Calculated properties

r2SCAN gives Hf5NbS8 [Pm] a density of 6.88 g/cm³, an energy above competing phases of 50 meV/atom, a cohesive energy of 6.04 eV/atom and a states at Fermi level of 0.21 per eV per atom.

PBEsol gives the (011) surface plane of La₃GaC [Pnma] a work function of 2.80 eV.

r²SCAN+rVV10 gives MgHgSeS [R3m] a net moment of 0.00 μB per atom.

r²SCAN+rVV10 gives Na₂Si₂O₅ [P2/c] a density of 2.42 g/cm³, an energy above competing phases of 21 meV/atom and a cohesive energy of 5.64 eV/atom. In the lab, Na2Si2O5 (natrosilite (β), P21/c) shows a density of 2.48 g/cm³ (measured specific gravity).

HSE06 gives Ba₁₅AgW₇ReO₄₀ [Cm] a computed band gap with spin-orbit coupling of 3.24 eV, a density of 7.27 g/cm³ and an energy above competing phases of 14 meV/atom.

r²SCAN+rVV10 gives Cs₂HgSnS₄ [C2/c] an energy of formation of -0.94 eV per atom.

r2SCAN gives CuRuO4 [Cmmm] an energy of formation of -0.86 eV per atom.

r²SCANh gives NiTc₂O₈ [P3̄] (remark: the magnetic order is undecided) a net moment of 0.18 μB per atom.